At the r2SCAN+rVV10 level, a neutral Se atom on P's site in H-covered GaP(001)-2×2 (one H on each dimer, 1.18 nm² cell) (remark: includes a rearrangement of the surface) shows a mean length of the Se atom's bonds to the host (in the top atomic layer (a covered site)) of 2.53 Å and a mean length of the Se atom's bonds to the host (in the top atomic layer (a threefold site next to one anion)) of 2.41 Å.